Computed values

alpha-cristobalite SiO2 (101) surface, single silanol coverage 4.9 /nm², reaction O-H* + HfCp(NMe2)3 → O-Hf(NMe2)3* + CpH (first ligand exchange), 1.63 nm² surface cell by r2SCAN+rVV10 → Bader charge of the reacting O atom at the transition state -1.50 e, Bader charge of the reacting H atom at the transition state 0.44 e, Bader charge of the reacting Hf atom at the transition state 2.45 e